Simulation summary

With MACE-MPA-0+D3(BJ) (machine-learned potential), we obtain for Cu2GaAlTe2Se2 (C2) an incompressibility of 60 GPa.
With DFT-PBEsol, we obtain for CaY₂O₄ (Fd3̄m) an incompressibility of 120 GPa.
Calculations on Ag₄Cu₃Al (I4/mmm) with EAM (force field) yield an incompressibility of 118 GPa.
Calculations on U2CoPtGa (Pmc21) with PET-OMat-S (machine-learned potential) yield an incompressibility of 132 GPa.
With PET-OMAD-S (machine-learned potential), we obtain for SnSTe (F-43m) an incompressibility of 38 GPa.
With MACE-MPA-0 (machine-learned potential), we obtain for anti-K2NiF4-type Sr₄Sb₂O an incompressibility of 41 GPa.
With DFT (r2SCAN), we obtain for Rh₂CoIn (I4/mmm) (remark: doubtful: the cell isn't fully relaxed) an incompressibility of 187 GPa.
With PET-OMAD-S (machine-learned potential), we obtain for SrSe₂ (C2/c) (constrained to the CaSe₂ lattice) an incompressibility of 60 GPa.
Calculations on TaPtNi2 (P4/mmm) with DFT-PBEsol yield an incompressibility of 259 GPa.
With MACE-MPA-0 (machine-learned potential), we obtain for Cs₂CdGeTe₄ (I4̄2m) an incompressibility of 13 GPa.
Calculations on Gd₂PdAl₄Si₂ (I4/mmm) with PET-OMat-S (machine-learned potential) yield an incompressibility of 91 GPa.
With DFT-PBEsol, we obtain for YCo₂Mg₃ (P6/mmm) an incompressibility of 72 GPa.
With DFT-PBEsol, we obtain for NbTa₂W₈ (C2/m) an incompressibility of 288 GPa.
Calculations on MnSeTe (P3m1) with r2SCAN+rVV10 yield an incompressibility of 37 GPa.
With PET-OMAD-S (machine-learned potential), we obtain for BAl₃PSb₃ (R3m) an incompressibility of 58 GPa.
Calculations on Hf8Mo (I4/mmm) (on the lattice of Ta8Mo) with SevenNet-l3i5 (machine-learned potential) yield an incompressibility of 195 GPa.
With PET-OMat-S (machine-learned potential), we obtain for FeV₂InN (P4/mmm) an incompressibility of 148 GPa.
With DFT (r2SCAN), we obtain for Ce₂Rh₃Al (R3̄m) (remark: doubtful: a missing or small moment may come from starting with too little spin, or none) an incompressibility of 139 GPa.
With PET-MAD-S 1.6 (machine-learned potential), we obtain for ScHfRuIn (P4mm) (remark: doubtful: it relaxed to a cell whose proportions differ from the given one's by over 8%) an incompressibility of 92 GPa.
Calculations on ordered Mg₀.₅Cd₀.₅Te (P4̄m2) with hybrid DFT (HSE06) yield an incompressibility of 38 GPa.
With GAM, we obtain for Heusler TiCo₂Ga an incompressibility of 167 GPa.
Calculations on Rb₂Ge₃Te₅ (C2/m) with DFT (r2SCAN) yield an incompressibility of 19 GPa.
Calculations on elpasolite Cs₂NaYbF₆ with DFT-PBEsol yield an incompressibility of 38 GPa.
With DFT (r2SCAN), we obtain for Zr4MnPd3 (P4/mmm) an incompressibility of 150 GPa.
Calculations on Cd₂LaPt (Cmcm) with DFT-PBEsol yield an incompressibility of 87 GPa.
With DFT (r2SCAN), we obtain for FeCo₃Ni₂ (Cmmm) an incompressibility of 207 GPa.
With DFT-PBEsol, we obtain for CaAg6Sn2 (P4/mmm) an incompressibility of 77 GPa.
Calculations on Co₂Ag₂Cu (I4mm) with EAM (force field) yield an incompressibility of 127 GPa.
With PET-OMAD-S (machine-learned potential), we obtain for ordered Hf₀.₇₅Ti₀.₂₅P (P3̄m1) an incompressibility of 146 GPa.
With SevenNet-0 (machine-learned potential), we obtain for BaIrGa₂ (P6₃/mmc) an incompressibility of 60 GPa.
With DFT-PBEsol, we obtain for Hf₆RuRh (I4/mmm) an incompressibility of 140 GPa.
Calculations on Pd₆Cu₂Zn (Fmmm) with DFT (r2SCAN) yield an incompressibility of 174 GPa.